Computed values

1. gas-phase reaction [La(iPr)3]2 → 2 La(iPr)3: ωB97M-V//PBE0-D3(BJ) (remark: not checked against measurements) ΔH_diss(298 K) 165.7 kJ mol⁻¹, Gibbs free energy of reaction at 298 K and 1 bar 104 kJ mol⁻¹, Gibbs free energy of reaction at 500 K and 1 bar 61 kJ mol⁻¹, Gibbs free energy of reaction at 700 K and 1 bar 20 kJ mol⁻¹
2. the gas-phase reaction [B(NEtMe)3]2 → 2 B(NEtMe)3: r2SCAN-D4//PBE0-D3(BJ) (remark: not checked against measurements; a species has a lower, rearranged form; the dimer is a loose pair) ΔH_diss(298 K) 25.8 kJ mol⁻¹
3. gas-phase reaction Sc2Cp4Cl2 → 2 ScCp2Cl: RPBE//PBE0-D3(BJ) (remark: not checked against measurements) dissociation enthalpy ΔH_diss at 298 K 59.8 kJ mol⁻¹
4. gas-phase reaction [AlH2(OEt)]2 → 2 AlH2(OEt): PBE0-D3(BJ) (remark: not checked against measurements) ΔH_diss(298 K) 247.7 kJ mol⁻¹, entropy of reaction at 298 K and 1 bar 200 J/(mol K)